Simulation summary

According to GGA-PBEsol, the (110) surface of Ca3Ir4Ge4 (space group I-43m) has a surface energy γ of 1.39 J m⁻².
At the r²SCAN+rVV10 level, Nb2Te3 (space group P21/m) shows an average surface energy of the equilibrium crystal shape of 0.47 J m⁻², a percentage area of the main crystallographic form in the equilibrium habit of 54 %, a flatness of the equilibrium crystal habit of 2.37, a crystal elongation from the Wulff construction of 1.05, a sphericity of the Wulff shape of 0.76 and an energy of formation of a 5 nm nanocrystal of -0.427 eV per atom.
According to r²SCAN, CaCo$_{2}$O$_{4}$ (space group Pnma) has a crystal elongation from the Wulff construction of 1.07, a flatness of the equilibrium crystal habit of 1.16, an average surface energy of the equilibrium crystal shape of 1.96 J m⁻² and an energy of formation of a 5 nm nanocrystal of -1.762 eV per atom.
According to r²SCAN+rVV10, SnSe$_{2}$S (space group P2$_{1}$/m) has a crystal density of 4.92 g/cm³ and a cohesive energy of the solid of 3.19 eV per atom.
At the r²SCAN level, ZrNiAl (11$\bar{2}$1) (space group P$\bar{6}$2m) shows a ΔE$_{ads}$ of undissociated H$_{2}$ at the r²SCAN level of -0.54 eV.
According to derived from HSE06, and from the study of self-trapping (r²SCAN, with the carrier's self-interaction removed), with any spin-orbit correction, Bi$_{4}$O$_{3}$(BO$_{3}$)$_{2}$ (space group P2$_{1}$/c) has a computed separation of the self-trapped hole level from the CBM (any SOC correction included in the gap) of 1.98 eV.
According to HSE06, GaGeTe (space group R$\bar{3}$m) has a computed electronic band gap of 0.67 eV.
According to HSE06, ZnAlAsSe (space group R3m) has a computed electronic band gap of 2.43 eV.
According to r²SCAN+rVV10, Ga$_{4}$SnO$_{8}$ (space group C2/m) has a crystal density of 5.86 g/cm³, an energy relative to the most stable decomposition products of 17 meV/atom and a cohesive energy of the solid of 5.04 eV per atom.
At the DD-r²SCANH with spin-orbit coupling level, sanmartinite (ZnWO$_{4}$) shows an E$_{g}$^dir − E$_{g}$ (DD-r2SCANH) of 0.04 eV.
According to r²SCAN, Co12Ga3Ge (space group R-3m) has an atomic volume of 11.4 A^3/atom.
At the r²SCAN level, Sc$_{2}$Ni$_{2}$Si (space group Immm) shows an atomic volume of 15.3 A^3/atom.